First-principles data

Q: What does r2SCAN+rVV10 give for Mg(NH3)2Cl2 [Imma]?
A: The mass density is 1.77 g/cc, the decomposition energy (negative if stable) is -87 meV per atom and the cohesive energy (E_coh) is 3.52 eV/atom.

Q: What does DFT-PBEsol give for Ni₃Ti₂Zn [P-3m1, No. 164]?
A: The mass density is 7.46 g/cc, the decomposition energy (negative if stable) is 29 meV per atom and the D(EF) is 0.86 per eV per atom.

Q: What does r2SCAN+rVV10 give for SSeZr [P3m1, No. 156]?
A: The mass density is 4.61 g/cc, the decomposition energy (negative if stable) is 0 meV per atom and the cohesive energy (E_coh) is 5.58 eV/atom.

Task: estimate the DFT-r2SCAN result for Ba4OF6 [P42/nmc].
Answer: mass density 4.76 g/cc, decomposition energy (negative if stable) 25 meV per atom and cohesive energy (E_coh) 5.38 eV/atom

Task: estimate the r2SCAN+U result for Ba₂F₆Mn [P-3m1, No. 164].
Answer: mass density 5.43 g/cc and decomposition energy (negative if stable) 12 meV per atom

Q: What does DFT-r2SCAN give for Al₅O₁₂Sc₃ [Ia-3d, No. 230]?
A: The mass density is 3.86 g/cc, the decomposition energy (negative if stable) is 27 meV per atom and the cohesive energy (E_coh) is 6.69 eV/atom.

Q: What does DFT-r2SCAN give for FeGa₃Tc₂ [P4/mmm, No. 123]?
A: The mass density is 9.25 g/cc, the decomposition energy (negative if stable) is 199 meV per atom, the cohesive energy (E_coh) is 4.32 eV/atom and the D(EF) is 0.83 per eV per atom.

Q: What does DFT-r2SCAN give for Hf4BN2 [Imma]?
A: The mass density is 12.78 g/cc, the decomposition energy (negative if stable) is 51 meV per atom, the cohesive energy (E_coh) is 7.23 eV/atom and the D(EF) is 0.31 per eV per atom.